crystal & system & functional & result \\
\hline
gaseous Te(OH)(OiPr)⁺ & doublet, cation of: hydroxo(isopropoxo)tellurium & ωB97X-D3(BJ) & Hirshfeld charge on the Te atom 0.85 e; Hirshfeld charge on the hydroxo ligand 0.00 e; Hirshfeld charge on the isopropoxo ligand 0.15 e; Hirshfeld spin population on the Te atom 0.72; Hirshfeld spin population on the hydroxo ligand 0.11; Hirshfeld spin population on the isopropoxo ligand 0.17 \\
gaseous Te(NH2)2 & name: diamidotellurium & ωB97X-D3(BJ) & Hirshfeld charge on the Te atom 0.21 e; Hirshfeld charge on each amido ligand -0.10 e \\